Calculated properties

[PBEsol ΔSCF on r²SCAN geometries] Si-I, pair made of gallium at a substitutional site and germanium at a substitutional site, charge -1, atom: Ga with 3 Si at 2.38 Å and 1 Ge at 2.42 Å, part of the defect (remark: such values missed their lab check, which had only other elements; one k-point can split like atoms by about 0.3 eV): core-level Ga 2p binding-energy shift (relative to Ga on Si's site at charge -1) = 0.03 eV
[r²SCAN ΔSCF] amorphous InGaZnO_x (In/Ga/Zn molar ratio 4/2/3), nearest metal to an H on metal at an O vacancy holding one H (charge -1; with two electrons trapped on metals) (remark: not checked against measurements; a learned potential made the glass; without the cell's charged background, about 0.2 eV higher per unit of positive charge; some sites may ionize in a larger cell; some sites include a lasting rearrangement of the glass; most sites are probably less stable than at charge +1): core-level Ga 2p binding-energy shift (relative to its element's mean in the defect-free film, mean over 5 sites where that is Ga) = 0.11 eV, core-level Ga 2p binding-energy shift (relative to its element's mean in the defect-free film, lowest of 5 sites where that is Ga) = -0.08 eV, core-level Ga 2p binding-energy shift (relative to its element's mean in the defect-free film, highest of 5 sites where that is Ga) = 0.25 eV
[PBEsol ΔSCF on r²SCAN geometries] wurtzite AlN (P63mc, No. 186), pair made of gallium on the aluminum site and oxygen on the nitrogen site, charge -1, atom: Ga with 3 N at 2.04 to 2.06 Å, part of the defect (remark: such values missed their lab check, which had only other elements): core-level Ga 2p binding-energy shift (relative to Ga on Al's site at charge 0) = -1.46 eV
[HSE06 ΔSCF on r²SCAN geometries] wurtzite ZnO (P63mc, No. 186), pair made of gallium on the zinc site and nitrogen on the oxygen site, charge 0, atom: Ga with 1 N at 1.84 Å and 3 O at 1.90 to 1.91 Å, part of the defect (remark: such values missed their lab check, which had only other elements): core-level Ga 2p binding-energy shift (relative to Ga on Zn's site at charge +1) = -1.15 eV
[HSE06 ΔSCF on r²SCAN geometries] amorphous form of InGaZnO4, Ga atom (with a share of the trapped electrons; neighbours O at 1.84, 1.87 and 1.88 Å; nearest metal In at 2.63 Å; 5.1 Å from the defect) at interstitial H (charge -1; as a hydroxyl; nearest metals Zn at 2.3 Å, Ga at 2.3 Å, In at 2.6 Å, Ga at 2.7 Å and Ga at 3.2 Å) (remark: not checked against measurements; a learned potential made the glass; it may ionize in a larger cell; metals trap two of the electrons, and in HSE06 such forms are almost never as stable as charge +1; includes a lasting rearrangement of the glass; without the cell's charged background, about 0.2 eV higher per unit of positive charge): core-level Ga 2p binding-energy shift (relative to its element's mean in the defect-free film) = -1.03 eV
[r²SCAN ΔSCF] wurtzite GaN (P63mc), F on N's site, charge +2, atom: Ga with 3 N at 1.88 to 1.89 Å and 1 F at 2.20 Å, 2.2 Å from the defect (remark: such values missed their lab check, which had only other elements): core-level Ga 2p binding-energy shift (relative to the perfect crystal) = 1.60 eV, initial-state part of the Ga 2p shift (relative to the perfect crystal) = 1.55 eV, final-state (screening) part of the Ga 2p shift (relative to the perfect crystal) = 0.05 eV
[PBEsol ΔSCF on r²SCAN geometries] β-Ga2O3, pair made of aluminum on the gallium site and the oxygen self-interstitial, charge -2, on the Ga site with 6 O at 1.94 to 2.08 Å, atom: Ga with 5 O at 1.85 to 2.06 Å, 2.1 Å from the defect (remark: such values missed their lab check, which had only other elements): core-level Ga 2p binding-energy shift (relative to the same site in the perfect crystal) = -1.02 eV, core-level Ga 2p binding-energy shift (relative to the mean over Ga's sites in the perfect crystal) = -0.95 eV
[LAK ΔSCF on r²SCAN geometries] amorphous InGaZnO_x (In/Ga/Zn molar ratio 1/1/4), Ga atom (with a share of the trapped electrons; neighbours O at 1.84, 1.92 and 1.95 Å; nearest metal Zn at 2.35 Å; 2.82 Å from the defect) at interstitial H (charge -1; as a hydroxyl; nearest metals Zn at 2.3 Å, In at 2.6 Å, Ga at 2.7 Å, In at 2.8 Å and Ga at 2.8 Å) (remark: not checked against measurements; a learned potential made the glass; it may ionize in a larger cell; metals trap two of the electrons, and in HSE06 such forms are almost never as stable as charge +1; without the cell's charged background, about 0.2 eV higher per unit of positive charge): core-level Ga 2p binding-energy shift (relative to its element's mean in the defect-free film) = -0.61 eV
[HSE06 ΔSCF on r²SCAN geometries] Ga-Zn-O in the amorphous phase (Ga:Zn at. ratio 5:1), Ga atom (neighbours O at 1.82, 1.85 and 1.87 Å; H at 1.55 Å; nearest metal Ga at 3.10 Å; 1.55 Å from the defect) at an O vacancy holding two H (charge 0; as two H on metals; the missing O was bonded to 2 Ga and 2 Zn; nearest metals Zn at 1.8 Å, Ga at 2.0 Å, Ga at 2.1 Å, Zn at 2.3 Å and Ga at 3.3 Å) (remark: not checked against measurements; a learned potential made the glass): core-level Ga 2p binding-energy shift (relative to its element's mean in the defect-free film) = -0.27 eV
[HSE06 ΔSCF on r²SCAN geometries] In-Ga-O in the amorphous phase (In:Ga at. ratio 1:1), Ga atom (neighbours O at 1.86, 1.88, 1.90, 1.98 and 1.98 Å; nearest metal Ga at 2.88 Å; 3.92 Å from the defect) at an O vacancy (charge +2; the missing O was bonded to 2 In and 1 Ga; nearest metals In at 2.1 Å, In at 2.7 Å, Ga at 3.0 Å, Ga at 3.1 Å and Ga at 3.2 Å) (remark: not checked against measurements; a learned potential made the glass; includes a lasting rearrangement of the glass; without the cell's charged background, about 0.2 eV higher per unit of positive charge): core-level Ga 2p binding-energy shift (relative to its element's mean in the defect-free film) = -0.40 eV
[LAK ΔSCF on r²SCAN geometries] Ga-Zn-O in the amorphous phase (Ga:Zn at. ratio 1:1), Ga atom (with a share of the trapped electrons; neighbours O at 1.88, 1.90 and 1.94 Å; nearest metal Ga at 2.36 Å; 1.5 Å from the defect) at an O vacancy (charge 0; the missing O was bonded to 3 Ga; nearest metals Ga at 1.5 Å, Ga at 1.7 Å, Ga at 2.7 Å, Zn at 3.1 Å and Zn at 3.2 Å) (remark: not checked against measurements; a learned potential made the glass): core-level Ga 2p binding-energy shift (relative to its element's mean in the defect-free film) = -0.31 eV
[LAK ΔSCF on r²SCAN geometries] In-Ga-O in the amorphous phase (In:Ga at. ratio 2:1), Ga atom (neighbours O at 1.83, 1.83, 1.85 and 1.89 Å; nearest metal Ga at 3.06 Å; 2.13 Å from the defect) at an O vacancy (charge +2; the missing O was bonded to 3 In and 1 Ga; nearest metals In at 2.1 Å, Ga at 2.1 Å, In at 2.4 Å, In at 2.7 Å and Ga at 3.1 Å) (remark: not checked against measurements; a learned potential made the glass; without the cell's charged background, about 0.2 eV higher per unit of positive charge): core-level Ga 2p binding-energy shift (relative to its element's mean in the defect-free film) = 0.52 eV